Simulation summary

## CsCl-type rubidium bromide in Pm-3m, holes
HSE06 + SOC results
max. power factor/τ (T = 300 K): 49 ×10¹⁰ W/(m K² s)
max. power factor/τ (T = 600 K): 83 ×10¹⁰ W/(m K² s)
max. power factor/τ (T = 900 K): 93 ×10¹⁰ W/(m K² s)

## CuScW2O8 in P-1, holes
r²SCAN + SOC results
remark: The undoped crystal's own electrons and holes change the coefficient by 10 μV/K or more up to 10¹⁹ per cm³ at 900 K, and the second set's often at heavier doping and lower temperature too. Those values, of which some even have their sign reversed, hang on the gap, and on giving electrons and holes the same relaxation time. r2SCAN usually makes a gap too narrow. HSE06 gives these bands a gap of 2.08 eV
max. power factor/τ (T = 300 K): 6.7 ×10¹⁰ W/(m K² s)
max. power factor/τ (T = 600 K): 12 ×10¹⁰ W/(m K² s)
max. power factor/τ (T = 900 K): 12 ×10¹⁰ W/(m K² s)

## SrSiP2 in I-42d, holes
r²SCAN + SOC results
max. power factor/τ (T = 300 K): 2.9 ×10¹⁰ W/(m K² s)
max. power factor/τ (T = 600 K): 7.7 ×10¹⁰ W/(m K² s)
max. power factor/τ (T = 900 K): 17 ×10¹⁰ W/(m K² s)

## Ba3Bi2O8 in R-3m, holes
r²SCAN + SOC results
max. power factor/τ (T = 300 K): 8.6 ×10¹⁰ W/(m K² s)
max. power factor/τ (T = 600 K): 20 ×10¹⁰ W/(m K² s)
max. power factor/τ (T = 900 K): 25 ×10¹⁰ W/(m K² s)